A neutral vanadium monovacancy in magnesium metavanadate (MgV2O6) (C2/m) (27-atom cell) was studied in GGA-PBEsol, where its net spin moment of the cell equals 2.991 μB and its largest spin moment on one atom equals 0.802 μB. Substitutional P on the O site (next to 1 W) in WMoO6 (P4mm) (under +1.5% of biaxial strain in the (001) plane, 8.33% P) was studied in DFT-LDA (remark: doubtful: the moment doesn't fit the electron count, so bands are partly filled on this k-mesh), where its net spin moment of the cell equals 1.724 μB and its largest spin moment on one atom equals 0.516 μB. A neutral Al monovacancy in wurtzite aluminum nitride (P6_3mc) (under -1.5% of biaxial strain in the (0001) plane, 36-atom cell) was studied in HSE06@PBE (remark: doubtful), where its net spin moment of the cell equals 3 μB. Within r2SCAN+D3(BJ), substitutional Si on the Ga site (site 1 of 4) in δ-gallium(II) selenide (4.17% Si) (remark: doubtful) is found to have a net spin moment of the cell of 0.079 μB and a largest spin moment on one atom of 0.005 μB.